| Formula | Space group | System | Theory | Remark | net magnetization [Bohr magnetons per atom] |
|---|---|---|---|---|---|
| SrCoAsO6 | #149 | (11-20) surface plane, 4.9 Å film | r²SCAN | - | 0.2 |
| CTa2 | - | (11-20) thin film, about 8 Å thick, with Cr for the outermost Ta | GGA-PBEsol | - | 0.4 |
| VAlO3 (vanadium aluminum oxide) | #11 | (001) surface plane, 14.0 Å film | r²SCAN+D3(BJ)-ATM | not the ground state | 0.4 |
| intermetallic Co4Ni3 | #176 | (0001) surface plane, 4.0 Å film | HSEsol | - | 1.6 |
| intermetallic NbPd8 | - | (100) thin film, about 8 Å thick ({110} on the underlying cubic axes), with Ni for the outermost Pd | GGA-PBEsol | - | 0.2 |
| intermetallic CrFe3Ir4 | #139 | - | r²SCAN+SOC | doubtful | 0.9 |
| Fe | P6/mmm | (11-20) surface, 3.8 Å film | PBEsol+SOC | - | 2.6 |
| Rh2Co | P-3m1 | (10-10) surface, 9.1 Å film | mBEEF | - | 0.8 |
| TbCuGe (terbium copper germanide) | #186 | - | GGA-PBEsol | - | 2.0 |
| Nb5CrMn4 | P4/mmm | (101) surface, 11.9 Å film | GGA-PBEsol | - | 0.3 |
| intermetallic CrRh3 | #221 | - | r²SCAN | - | 0.5 |
| Fe8Co2Si (iron cobalt silicide) | #12 | (100) surface plane, 20.6 Å film | HISS | - | 2.4 |
| intermetallic Fe4Pt2Pd | #107 | - | GGA-PBEsol | - | 1.6 |
| intermetallic FeCoNi2 | #164 | - | r²SCAN+rVV10 | - | 1.5 |
| Mg4VO5 (magnesium vanadium oxide) | #87 | (001) surface plane, 4.2 Å film | r²SCAN+D3(BJ)-ATM | not the ground state | 0.3 |
| intermetallic Fe4Zn3 | #139 | (101) surface plane, 8.6 Å film | BEEF-vdW | - | 1.3 |